First-principles data

potassium mercury fluoride KHgF3 in R3c | optB86b-vdW | density ρ 5.61 g/cc | signed distance to the hull of all other phases (positive above) 10 meV/atom
Cs2Se3S2 in Cmc2_1 | r²SCAN | density ρ 4.06 g/cc | signed distance to the hull of all other phases (positive above) 42 meV/atom | energy of cohesion 2.83 eV per atom
iron gallium nitride Fe3GaN in R-3m | r²SCAN | density ρ 7.49 g/cc | signed distance to the hull of all other phases (positive above) 175 meV/atom | energy of cohesion 4.41 eV per atom | density of states at the Fermi level 0.19 per eV per atom
Na2BeC2N4 in Pn-3m | PBEsol | density ρ 1.53 g/cc
BaGa2Br5Cl in P212121 | r2SCAN+rVV10 | density ρ 4.32 g/cc | signed distance to the hull of all other phases (positive above) -3 meV/atom | energy of cohesion 3.40 eV per atom
Na2BeGeO4 in I-4 | r²SCAN | density ρ 3.58 g/cc | signed distance to the hull of all other phases (positive above) 10 meV/atom | energy of cohesion 4.85 eV per atom
Nd3CaON3 in P4/mmm | PBE | density ρ 6.61 g/cc | signed distance to the hull of all other phases (positive above) 34 meV/atom | density of states at the Fermi level 0.01 per eV per atom
Ba3In2O6 in I4/mmm | r²SCAN | density ρ 6.41 g/cc | signed distance to the hull of all other phases (positive above) -16 meV/atom | energy of cohesion 4.95 eV per atom
PbB2H8 in Pa-3 | r²SCAN | density ρ 3.85 g/cc | signed distance to the hull of all other phases (positive above) 70 meV/atom | energy of cohesion 3.09 eV per atom
platinum cadmium indium silicide Pt4CdInSi in P4/mmm | PBEsol | density ρ 15.18 g/cc | density of states at the Fermi level 0.25 per eV per atom
potassium lithium oxide KLiO in Cmce | r2SCAN+U | density ρ 2.36 g/cc
Sn3SeS2 in P213 | r²SCAN | density ρ 4.92 g/cc | signed distance to the hull of all other phases (positive above) 41 meV/atom | energy of cohesion 3.47 eV per atom
Ca3InS4 in I4/mmm | r2SCAN+rVV10 | density ρ 3.31 g/cc | signed distance to the hull of all other phases (positive above) 56 meV/atom | energy of cohesion 4.68 eV per atom | density of states at the Fermi level 0.10 per eV per atom
MgTi3N4 in Cmmm | r²SCAN | density ρ 4.87 g/cc | signed distance to the hull of all other phases (positive above) -2 meV/atom | energy of cohesion 6.13 eV per atom | density of states at the Fermi level 0.31 per eV per atom
Ca2TlSbTe4 in Cmmm | LDA | density ρ 6.19 g/cc
NaHSe in R3m | r²SCAN | density ρ 2.95 g/cc | signed distance to the hull of all other phases (positive above) -41 meV/atom | energy of cohesion 2.69 eV per atom
ScGeH in Cmcm | r²SCAN | density ρ 4.98 g/cc | energy of cohesion 4.05 eV per atom | density of states at the Fermi level 0.231 per eV per atom
lithium platinum boride LiPt2B2 in I4/mmm | PBEsol | density ρ 12.01 g/cc | density of states at the Fermi level 0.42 per eV per atom
gold scandium selenide AuScSe2 in R-3m | r²SCAN | density ρ 6.36 g/cc | energy of cohesion 4.32 eV per atom
TlPb2SbS4 in Cm | r²SCAN | density ρ 6.57 g/cc | signed distance to the hull of all other phases (positive above) 23 meV/atom | energy of cohesion 3.28 eV per atom
copper mercury tantalum telluride CuHgTaTe4 in I-4 | r2SCAN+rVV10 | density ρ 7.14 g/cc | signed distance to the hull of all other phases (positive above) 204 meV/atom | energy of cohesion 3.40 eV per atom | density of states at the Fermi level 0.17 per eV per atom
intermetallic Pd4Cu3In in I4/mmm | r²SCAN | density ρ 10.69 g/cc | signed distance to the hull of all other phases (positive above) 1 meV/atom | energy of cohesion 4.11 eV per atom | density of states at the Fermi level 0.25 per eV per atom
calcium cyanamide in R-3m | r²SCAN | density ρ 2.28 g/cc [experiment: density 2.29 g/cm³ (trigonal, 293 K)]
Lu4Ni4Pb3 in Immm | r2SCAN+rVV10 | density ρ 11.65 g/cc | energy of cohesion 4.74 eV per atom | density of states at the Fermi level 0.543 per eV per atom